We ran r²SCAN on ThCr2Si2-type SrCo2Si2 and found that its mean linear thermal expansion at 300 K is 9.8 ppm/K, its mean linear thermal expansion from 300 to 1000 K is 10.5 ppm/K, its fully quasi harmonic thermal expansion at 300 K is 10.3 ppm/K, its electrons part of thermal expansion is 0.1 ppm/K and its thermal pressure at 300 K is 2.0 MPa/K. When recoil-free γ-ray resonance absorption by iridium-193 in Ca2Ni2Ir (C2/c) is calculated with r²SCAN, the quadrupole splitting (Ir) is -1.61 mm/s, the field gradient Vzz (Ir) is -10.3 ×10²¹ V/m² and the field gradient's asymmetry (Ir) is 0.36. We ran r²SCAN on CaPtGeSi (Cmcm) and found that its field gradient's asymmetry (Ge) is 0.30. When K2Al2Sb2O7 (P-3m1) (at a temperature of 300 K) is calculated with r²SCAN, the lattice thermal conductivity within one 100 nm grain (a) is 2.7 W/(m K), the lattice thermal conductivity within one 100 nm grain (b) is 2.7 W/(m K) and the lattice thermal conductivity within one 100 nm grain (c) is 1.1 W/(m K). When TiRuRhPt (Pmmm) is calculated with r²SCAN, the field gradient Vzz (Ru) is -2.62 ×10²¹ V/m². We ran r²SCAN+rVV10 with HSE06 band edges on R-3m Bi2Te2Se(0001) grown on Pmn21 Ag3AsS4(010) (remark: this method missed its lab check) and found that its conduction offset (film less substrate) is -0.93 eV. We ran r²SCAN+rVV10 on Zn4MnTe4Se (I-4) and found that its rms displacement along one axis at 0 K (Zn) is 0.050 Å, its rms displacement along one axis at 0 K (Mn) is 0.051 Å, its rms displacement along one axis at 0 K (Te) is 0.040 Å and its rms displacement along one axis at 0 K (Se) is 0.043 Å. When CoZn3 (I4/mmm) is calculated with r²SCAN (remark: With all its spins parallel, the crystal lies 2.2 meV per spin above this order in r2SCAN, which is far less than in the model. So its spins don't follow the model, and none of these values can be relied on), the Neel temperature is 551 K, the Curie Weiss temperature is -117 K and the fastest magnon speed is 160 km/s. When LaAuSn (P63/mmc) is calculated with r²SCAN, the field gradient Vzz (La) is 0.20 ×10²¹ V/m², the quadrupole coupling size (La) is 0.996 MHz, the highest NQR line (La) is 0.213 MHz, the field gradient Vzz (Au) is 36.6 ×10²¹ V/m² and the field gradient's asymmetry (Au) is 0.00. When a La atom occupying a Ba lattice site (La_{Ba}) in BaMgO2 (P4/nmm) (under the most favorable growth conditions for the defect) is calculated with r²SCAN with HSE06 band edges (remark: further charges may be stable), the formation energy with Fermi level at valence band top (charge +1) is -3.03 eV and the formation energy with Fermi level at valence band top (charge 0) is 1.14 eV. When InAl4S7 (Pmn21) is calculated with r²SCAN, the rms displacement at 298 K (In, a) is 0.133 Å, the rms displacement at 298 K (In, b) is 0.155 Å, the rms displacement at 298 K (In, c) is 0.140 Å, the rms displacement at 298 K (Al, a) is 0.104 Å, the rms displacement at 298 K (Al, b) is 0.105 Å and the rms displacement at 298 K (Al, c) is 0.102 Å. When PtAuSbO6 (C2/c) is calculated with r²SCAN, the elastic constant (C44) is 83.6 GPa, the elastic constant (C55) is 50.4 GPa, the elastic constant (C66) is 56.1 GPa, the elastic constant (C15) is 43.4 GPa, the elastic constant (C25) is 15.1 GPa and the elastic constant (C35) is 58.6 GPa. We ran r²SCAN on Ca5TaN4F2 (Amm2) and found that its distance to the next valence band of its spin is 2.08 eV. We ran r²SCAN+SOC on Fe2Zn (Cmcm) and found that its magnetic anisotropy constant is 0.42 MJ/m³, its magnetic anisotropy energy is 0.047 meV per magnetic atom, its magnetic anisotropy field is 0.66 T, its magnetic hardness parameter is 0.46 and its bound on the energy product is 482 kJ/m³. When p-type carriers in SrSnP (P4/nmm) is calculated with r²SCAN+SOC (remark: The undoped crystal's own electrons and holes change the coefficient by 10 μV/K or more up to 10²¹ per cm³ at 300 K, up to 10²¹ at 600 K and up to 10²¹ at 900 K, and the second set's often at heavier doping and lower temperature too. Those values, of which some even have their sign reversed, hang on the overlap, and on giving electrons and holes the same relaxation time. r2SCAN can close a real gap. HSE06 gives these bands no gap), the Seebeck coefficient at 600 K (doping 1e+20 per cm³) is -6 μV/K. When recoil-free γ-ray resonance absorption by gold-197 in La2Au2Al3 (C2/m) is calculated with r²SCAN, the quadrupole splitting (Au) is 1.41 mm/s, the field gradient Vzz (Au) is 13.3 ×10²¹ V/m² and the field gradient's asymmetry (Au) is 0.07. When a native In interstitial (In_{i}) in ordered In0.75Al0.25Sb (P-43m) (under the most favorable growth conditions for the defect) is calculated with r²SCAN+rVV10 with HSE06 band edges (remark: further charges may be stable), the formation energy with Fermi level at valence band top (charge +3) is 1.45 eV. When CoAlF5 (Immm) is calculated with r²SCAN+U, the volume is 11.6 Å³ per atom. When a native Ca interstitial (Ca_{i}) in Ca5MgTe6 (C2/m) is calculated with r²SCAN+rVV10 with HSE06 band edges (remark: further charges may be stable), the transition level below conduction band (+2/+1) is 0.14 eV. When Rb2TcBr6 (Fm-3m) is calculated with r²SCAN+SOC, the magnetic anisotropy constant is 0.0014 MJ/m³ and the magnetic anisotropy energy is 0.0025 meV per magnetic atom. We ran r²SCAN+rVV10 on VOF3 (vanadium oxytrifluoride) (Pc) and found that its rms displacement along one axis at 298 K (V) is 0.099 Å, its rms displacement along one axis at 298 K (O) is 0.125 Å and its rms displacement along one axis at 298 K (F) is 0.135 Å. When p-type carriers in β-gallium(II) sulfide is calculated with r²SCAN+SOC, the highest power factor over relaxation time (900 K) is 30 ×10¹⁰ W/(m K² s). We ran r²SCAN on a film of V3Ni on SiO2 (remark: a learned potential made the glass) and found that its unrelaxed work of separation is 1.626 J/m². When VCoB (P-62m) is calculated with r²SCAN+SOC, the magnetic anisotropy constant is -0.80 MJ/m³ and the magnetic anisotropy energy is -0.14 meV per magnetic atom. When recoil-free γ-ray resonance absorption by iridium-193 in Y4IrSe2 (Cmcm) is calculated with r²SCAN+rVV10, the isomer shift against Ir metal (Ir) is 2.17 mm/s, the quadrupole splitting (Ir) is -5.09 mm/s, the field gradient Vzz (Ir) is -31.2 ×10²¹ V/m² and the field gradient's asymmetry (Ir) is 0.60. We ran r²SCAN with HSE06 band edges on InAlP2(001) covered by Nb3Ga2 (remark: this method failed its lab check) and found that its electron barrier is 1.10 eV. When MoSeS (molybdenum sulfide selenide) (P-6m2) is calculated with r²SCAN+SOC (remark: The undoped crystal's own electrons and holes change the coefficient by 10 μV/K or more up to 10¹⁸ per cm³ at 600 K and up to 10¹⁹ at 900 K, and the second set's often at heavier doping and lower temperature too. Those values hang on the gap, and on giving electrons and holes the same relaxation time. r2SCAN usually makes a gap too narrow. HSE06 gives these bands a gap of 0.97 eV), the undoped Seebeck coefficient (300 K) is -201 μV/K. When a film of Ti3Pt on SiO2 is calculated with r²SCAN (remark: a learned potential made the glass), the unrelaxed work of separation is 2.285 J/m². We ran r²SCAN on orthorhombic strontium bismuth niobate and found that its hole polaron mass is 12 m_e. When O vacancy in NiAs-type BaO (P63/mmc) (in the growth that favours it most) is calculated with r²SCAN with HSE06 band edges (remark: further charges may be stable), the formation energy with Fermi level in mid gap is -1.28 eV. When Fr2MnPo2 (Ibam) is calculated with r²SCAN, the mean field temperature is 275 K, the Curie Weiss temperature is -293 K, the magnon bandwidth is 28 meV and the fastest magnon speed is 16 km/s. When Sc4CoRh2 (R-3m) is calculated with r²SCAN, the Curie Weiss temperature is -79 K.